{"compound": "FePbGe", "space_group": "#127", "method": "rSCAN", "remark": "doubtful: it includes the strain energy of another functional's geometry", "relative energy vs. Ima2 ordering [meV per atom]": -13.31}
{"compound": "SrPdNiBiSb", "space_group": "P4/nmm", "method": "PBEsol", "formation energy from the elements [eV/atom]": -0.6}
{"compound": "Hf2Pt2GaBi", "space_group": "#25", "method": "HSE06", "remark": "doubtful: it includes the strain energy of another functional's geometry", "relative energy vs. I-42d ordering [meV per atom]": 27.16}
{"compound": "In3Ga2BSb6", "space_group": "#156", "method": "r2SCAN", "cell length a [Å]": 4.395, "c lattice constant [Å]": 21.72, "density ρ [g/cm^3]": 5.600, "⟨d_NN⟩ [Å]": 2.626, "shortest In–X distance (X in the first shell) [Å]": 2.764, "distance from indium to the furthest atom in its first coordination sphere [Å]": 2.824}
{"compound": "Ir3RhAl4", "space_group": "#10", "method": "PBEsol", "optical reflectivity at a wavelength of 589 nm [%]": 54.51, "index of refraction at 589 nm": 2.781, "imaginary refractive index (589 nm)": 3.187, "index of refraction at 193 nm": 2.236, "imaginary refractive index (193 nm)": 1.795}
{"compound": "SiGeO4", "space_group": "I-4", "system": "+1.8% shear strain between [100] and [001]", "method": "GLLB-SC", "remark": "doubtful", "harmonic mean of the directional hole effective masses [mₑ]": 5.835}
{"compound": "SrYMg4Pt2", "space_group": "#38", "method": "PBEsol", "lowest Γ-point phonon frequency excluding acoustic modes (imaginary reported as negative) [cm-1]": 56.06}
{"compound": "Mg2ZrTaN4", "space_group": "#74", "system": "Imma configuration, 62% heteroatomic pairs", "method": "PET-OMat-S (machine-learned potential)", "bulk elastic modulus [GPa]": 220}
{"compound": "BeNa2F4", "space_group": "I-42m", "method": "PBEsol", "static dielectric constant": 9}
{"compound": "La2TiN2Se2", "space_group": "#139", "method": "SCAN+rVV10", "formation energy from the elements [eV/atom]": -2.1}
{"compound": "Y6Cu6InGe2", "space_group": "#12", "system": "at 15 GPa", "method": "BEEF-vdW", "N(E) within ~0.4 eV of E_F [states/eV per atom]": 0.621}
{"compound": "Al4Se4TeS", "space_group": "#25", "system": "(100) in-plane biaxial strain of -3%", "method": "r2SCAN", "cell length a [Å]": 7.217, "unit cell dimension b [Å]": 6.925, "c lattice constant [Å]": 10.68, "density ρ [g/cm^3]": 3.630, "⟨d_NN⟩ [Å]": 2.355, "shortest Al–X distance (X in the first shell) [Å]": 2.207}
{"compound": "NiOBr", "space_group": "#59", "system": "in the TiOBr lattice", "method": "rVV10", "magnetic moment per atom [μB per atom]": 0.3}
{"compound": "AgCu2Cl4", "space_group": "#111", "system": "at 4 GPa", "method": "r2SCAN", "V/N [Å³/atom]": 21}
{"compound": "SrMnSn3", "space_group": "#221", "method": "r2SCAN", "remark": "not the ground state", "V/N [Å³/atom]": 28}
{"compound": "BaMnSb2O8", "space_group": "#12", "system": "++− spin pattern", "method": "PBEsol", "⟨d_NN⟩ [Å]": 1.942}
{"compound": "LiNbO3-type ZnGeO3", "system": "at 1.5 GPa", "method": "HSE06", "m_e* [mₑ]": 0.27}
{"compound": "HfPtSnS6", "space_group": "#8", "method": "r²SCAN+D3(BJ)", "harmonic mean of the directional hole effective masses [mₑ]": 1.216}
{"compound": "ScInSe2", "space_group": "R3m", "method": "PET-OMAD-S (machine-learned potential)", "lowest Γ-point phonon frequency excluding acoustic modes (imaginary reported as negative) [cm-1]": 46.43}
{"compound": "Heusler NbCo2Al", "space_group": "Fm-3m", "system": "at 2 GPa", "method": "PBEsol", "V/N [Å³/atom]": 13}
{"compound": "Mn2Co4SiGe", "space_group": "#123", "method": "r2SCAN", "N(E) within ~0.2 eV of E_F [states/eV per atom]": 0.291, "spin polarisation near the Fermi level [%]": 92.91, "polycrystalline shear modulus in the Voigt-Reuss-Hill approximation [GPa]": 117.4, "modulus of elasticity (Hill average) [GPa]": 299.9, "single-crystal elastic constant C11 [GPa]": 406.8, "single-crystal elastic constant C12 [GPa]": 94.74}
{"compound": "VIr3Ga2", "space_group": "#123", "system": "at 5 GPa", "method": "r2SCAN", "V/N [Å³/atom]": 14}
{"compound": "Rh5Ge", "space_group": "#12", "system": "(001) in-plane biaxial strain of +3%", "method": "r2SCAN", "calculated E_g [eV]": 0.0}
{"compound": "MgCd2Y3Au2Ag", "space_group": "#38", "system": "Amm2 configuration, 67% heteroatomic pairs", "method": "PET-MAD-S 1.6 (machine-learned potential)", "V/N [Å³/atom]": 23}
{"compound": "UPdBi2", "space_group": "P4/nmm", "method": "PBEsol", "formation energy from the elements [eV/atom]": -0.2}
{"compound": "ReMo3O12", "space_group": "#229", "method": "PBEsol+U", "N(E) within ~0.4 eV of E_F [states/eV per atom]": 0.126}
{"compound": "W2NbGe2", "space_group": "#127", "system": "in the Hf2NbGe2 lattice", "method": "r2SCAN", "calculated E_g [eV]": 0.0}
{"compound": "scheelite-type KTcO4", "system": "(001) in-plane biaxial strain of -1.6%", "method": "rSCAN", "energy relative to the unstrained structure [meV per atom]": 1.595, "mean biaxial stress (tension positive) [GPa]": -0.793}
{"compound": "BaSrPb2Te4", "space_group": "P2/m", "method": "PET-MAD-S 1.6 (machine-learned potential)", "bulk elastic modulus [GPa]": 36}
{"compound": "Ta7Pd6", "space_group": "#166", "system": "in the Ta7Ag6 lattice", "method": "PBEsol", "N(E) within ~0.4 eV of E_F [states/eV per atom]": 0.918}
{"compound": "KNdO2", "space_group": "#166", "system": "under biaxial strain of +1.5% in the (10-10) plane, other dimensions fixed", "method": "PBEsol", "⟨d_NN⟩ [Å]": 2.484, "shortest Nd–X distance (X in the first shell) [Å]": 2.366, "distance from neodymium to the furthest atom in its first coordination sphere [Å]": 2.382}
{"compound": "Fe6Cu3PdNi2", "space_group": "#123", "system": "under biaxial strain of -2.25% in the (001) plane, other dimensions fixed", "method": "HSE06", "magnetic moment per atom [μB per atom]": 1.6}